(101̄1)-oriented Co₂ZnSn₄ surface (R3̄m, rhombohedral), 3.6 Å film by DFT-PBEsol (remark: doubtful) -> density of states N(E) averaged over approximately E_F ± 0.2 eV 0.842 states/eV per atom
Ti₃TaW₄ (Cmm2, orthorhombic) by r2SCAN+D3(BJ) -> density of states N(E) averaged over approximately E_F ± 0.2 eV 1.130 states/eV per atom